DFT results

## ZrTiN2 (space group R-3m), -0.8% biaxial strain in the (0001) plane
PET-MAD-S 1.6 (machine-learned potential) results
strain energy per atom: 1.621 meV atom⁻¹
average in-plane stress (tensile positive): -3.067 GPa